With r2SCAN+rVV10, we obtain for one H2 molecule in amorphous GeSe (at one cell's bottleneck, centred 2.4 Å from the nearest atom of the undisturbed glass, closest contact H to Se 2.49 Å) (remark: not checked against measurements; a learned potential made the glass; the top is approximate, as no saddle converged) an overall permeation barrier along the optimal minimum-energy path (MEP) through the glass, referenced to the isolated gas species of 0.30 eV, a percolation barrier for diffusion through the glass, measured from the deepest site of 0.43 eV and a ZPE correction to the permeation barrier of 0.08 eV. With r2SCAN on r2SCAN+rVV10 geometries, we obtain for one Ne atom in amorphous ZrSiO4 (at one cell's bottleneck, in a ring of 3 Zr, 2 Si and 5 O atoms, centred 1.99 Å from the nearest atom of the undisturbed glass, closest contact Ne to O 2.25 Å) (remark: not checked against measurements; a learned potential made the glass) an overall permeation barrier along the optimal minimum-energy path (MEP) through the glass, referenced to the isolated gas species of 1.70 eV and a percolation barrier for diffusion through the glass, measured from the deepest site of 1.60 eV. Calculations on one H2 molecule in amorphous HfAl2O5 (at one cell's bottleneck, centred 1.61 Å from the nearest atom of the undisturbed glass, closest contact H to O 1.74 Å) with r2SCAN on r2SCAN+rVV10 geometries (remark: not checked against measurements; a learned potential made the glass; bonds of the glass change; for the intact gas, which may also react with the glass; one of the path's saddles is unconfirmed, so the barrier may be too low) yield an overall permeation barrier along the optimal minimum-energy path (MEP) through the glass, referenced to the isolated gas species of 2.37 eV and a percolation barrier for diffusion through the glass, measured from the deepest site of 2.01 eV. With r2SCAN on r2SCAN+rVV10 geometries, we obtain for one Ar atom in amorphous InGaZnO4 (at one cell's bottleneck, centred 0.75 Å from the nearest atom of the undisturbed glass, closest contact Ar to In 2.70 Å) (remark: not checked against measurements; a learned potential made the glass; bonds of the glass change; the gas only turns or shifts at the saddle; a lower path may be missing) an overall permeation barrier along the optimal minimum-energy path (MEP) through the glass, referenced to the isolated gas species of 4.71 eV and a percolation barrier for diffusion through the glass, measured from the deepest site of 2.77 eV. Calculations on one triplet O2 molecule in non-crystalline Al3O3N (at the bottleneck of one simulation cell, centered 1.4 Å from the nearest atom of the unperturbed glass, shortest guest–host contact O···Al 1.93 Å) with rev-vdW-DF2 on r2SCAN+rVV10 geometries (remark: not checked against measurements; a learned potential made the glass; bonds of the glass change; the search can miss sites where the gas takes an electron or reacts; for the intact gas, which may also react with the glass; the gas reacts beyond the saddle; the gas is partly an ion, which semilocal DFT favours; some of the gas's spin passes to the glass; a lower path may be missing) yield an overall permeation barrier along the optimal minimum-energy path (MEP) through the glass, referenced to the isolated gas species of 4.72 eV and a percolation barrier for diffusion through the glass, measured from the deepest site of 3.43 eV. With PBE0-D3(BJ) on r2SCAN+rVV10 geometries, we obtain for one H2O molecule in amorphous As2Se3 (at one cell's bottleneck, centred 2.18 Å from the nearest atom of the undisturbed glass, closest contact H to Se 2.22 Å) (remark: not checked against measurements; a learned potential made the glass; a lower path may be missing) an overall permeation barrier along the optimal minimum-energy path (MEP) through the glass, referenced to the isolated gas species of 0.20 eV and a percolation barrier for diffusion through the glass, measured from the deepest site of 0.76 eV. With PBE0-D3(BJ) on r2SCAN+rVV10 geometries, we obtain for one NO molecule in a-SiO2 (1 OH per 6 Si, Si36O75H6 supercell) (at the bottleneck of one simulation cell, centered 1.18 Å from the nearest atom of the unperturbed glass, shortest guest–host contact O···H 2.03 Å) (remark: not checked against measurements; the glass is a bond-switching model; the search can miss sites where the gas takes an electron or reacts; what the saddle joins is unconfirmed; the top is approximate, as no saddle converged) an overall permeation barrier along the optimal minimum-energy path (MEP) through the glass, referenced to the isolated gas species of 0.63 eV and a percolation barrier for diffusion through the glass, measured from the deepest site of 0.89 eV. With r2SCAN+rVV10, we obtain for one Ar atom in non-crystalline TiSi2O6 (at one cell's bottleneck, in a ring of 3 Ti, 3 Si and 6 O atoms, centred 2.11 Å from the nearest atom of the undisturbed glass, closest contact Ar to O 2.64 Å) (remark: not checked against measurements; a learned potential made the glass) an overall permeation barrier along the optimal minimum-energy path (MEP) through the glass, referenced to the isolated gas species of 1.48 eV, a percolation barrier for diffusion through the glass, measured from the deepest site of 1.76 eV and a ZPE correction to the permeation barrier of 0.03 eV. Calculations on one He atom in non-crystalline SnO2 (at one cell's bottleneck, in a ring of 5 Sn and 5 O atoms, centred 1.83 Å from the nearest atom of the undisturbed glass, closest contact He to O 2.13 Å) with r2SCAN on r2SCAN+rVV10 geometries (remark: not checked against measurements; a learned potential made the glass) yield an overall permeation barrier along the optimal minimum-energy path (MEP) through the glass, referenced to the isolated gas species of 1.14 eV and a percolation barrier for diffusion through the glass, measured from the deepest site of 0.96 eV. Calculations on one Ar atom in non-crystalline MgSiO3 (at one cell's bottleneck, in a ring of 5 Mg, 2 Si and 7 O atoms, centred 1.27 Å from the nearest atom of the undisturbed glass, closest contact Ar to O 2.48 Å) with r2SCAN on r2SCAN+rVV10 geometries (remark: not checked against measurements; a learned potential made the glass; bonds of the glass change) yield an overall permeation barrier along the optimal minimum-energy path (MEP) through the glass, referenced to the isolated gas species of 3.00 eV and a percolation barrier for diffusion through the glass, measured from the deepest site of 2.80 eV. With PBE0-D3(BJ) on r2SCAN+rVV10 geometries, we obtain for one triplet O2 molecule in amorphous La2Si2O7 (at one cell's bottleneck, in a ring of 2 La, 2 Si and 4 O atoms, centred 2 Å from the nearest atom of the undisturbed glass, closest contact O to O 2.37 Å) (remark: not checked against measurements; a learned potential made the glass; bonds of the glass change; the search can miss sites where the gas takes an electron or reacts; a lower path may be missing) an overall permeation barrier along the optimal minimum-energy path (MEP) through the glass, referenced to the isolated gas species of 2.17 eV and a percolation barrier for diffusion through the glass, measured from the deepest site of 1.75 eV. Calculations on one triplet O2 molecule in x = 1.75 composition of a-SiOₓ modeled by Si40O70 (at one cell's bottleneck, in a ring of 7 Si and 7 O atoms, centred 1.9 Å from the nearest atom of the undisturbed glass, closest contact O to O 2.48 Å) with PBE0-D3(BJ) on r2SCAN+rVV10 geometries (remark: not checked against measurements; the glass is a bond-switching model; the search can miss sites where the gas takes an electron or reacts) yield an overall permeation barrier along the optimal minimum-energy path (MEP) through the glass, referenced to the isolated gas species of 1.04 eV and a percolation barrier for diffusion through the glass, measured from the deepest site of 1.26 eV.